| formula | symmetry | functional | real part ε1 of the complex permittivity for 633 nm light | imaginary dielectric function ε2(633 nm) |
|---|---|---|---|---|
| tetragonal Zr₁₀RhSnSb₄ | I422 | DFT-r2SCAN | -2.1 | 15 |
| hexagonal Ca₃Ni₈In₄ | P6₃mc | DFT-r2SCAN | -8.0 | 17 |
| trigonal Ca₃LaIr₈ | P3m1 | DFT-r2SCAN | -4.9 | 29 |
| Sc2Sn5 | Pmmn | DFT-r2SCAN | -9.7 | 27 |
| tetragonal Ca₂MgZn₄Al₃ | P4̄m2 | DFT-r2SCAN | -1.6 | 18 |
| Mn6NiPdN2 | P4/mmm | DFT-r2SCAN | 3.3 | 18 |
| cubic Ta₂WFe | Fm3̄m | DFT-r2SCAN | 9.1 | 42 |
| AgIn3Sn2Se8 | R3m | r2SCAN+rVV10 | 8.1 | 3.8 |
| Ba2Pd4Zn3In | P-4m2 | DFT-r2SCAN | -8.6 | 13 |
| CaY5Rh6 | Immm | DFT-r2SCAN | -5.2 | 9.0 |
| monoclinic Hf₃Ir₇Si₄ | C2/m | DFT-r2SCAN | 9.2 | 20 |
| orthorhombic Y₃AlC₃ | Pmma | r2SCAN+rVV10 | 3.0 | 11 |
| Y3Cu4Si4 | Immm | DFT-r2SCAN | -0.72 | 11 |
| Ta4GeB | P4/mcc | DFT-r2SCAN | 6.9 | 24 |
| orthorhombic dititanium monoxide | Pnnm | DFT-r2SCAN | 8.0 | 22 |
| CeSmN2 | R-3m | DFT-r2SCAN | 5.2 | 8.4 |
| tetragonal LaPt₇Sb₂P₂ | I4/mmm | DFT-r2SCAN | -2.5 | 22 |
| monoclinic Ca₃Pd₂Zn₄ | C2/m | DFT-r2SCAN | -12 | 12 |
| rhombohedral Sc₄RhPd₂Zn | R3̄m | DFT-r2SCAN | -3.4 | 7.5 |
| tetragonal ZrPd₅Al | P4/mmm | DFT-r2SCAN | 25 | 32 |
| tetragonal YPt₄In₆ | I4̄2m | DFT-r2SCAN | 17 | 18 |
| NbNiCuZn | P4mm | DFT-r2SCAN | -7.7 | 14 |
| cubic V₃Fe | Pm3̄n | DFT-r2SCAN | -10 | 35 |
| tetragonal SrZn₂GaSi | I4mm | DFT-r2SCAN | 6.1 | 20 |
| hexagonal La₂Co₂Te | P6₃/mmc | DFT-r2SCAN | 8.0 | 15 |
| NbRuPd | C2/m | DFT-r2SCAN | 4.5 | 38 |
| tetragonal LaPt₃Ge | I4mm | DFT-r2SCAN | 3.9 | 18 |
| orthorhombic Ta₅Ge | Cmmm | DFT-r2SCAN | 0.44 | 28 |
| tetragonal Mg₂Pd₅As₂ | P4/mmm | DFT-r2SCAN | -11 | 18 |
| monoclinic Ba₂Mg₂Pd | C2/c | DFT-r2SCAN | -5.7 | 13 |
| orthorhombic NiCu₅Ga₂ | Pbam | DFT-r2SCAN | -7.5 | 15 |
| rhombohedral dinickel trisulfide | R3̄c | DFT-r2SCAN | 1.2 | 19 |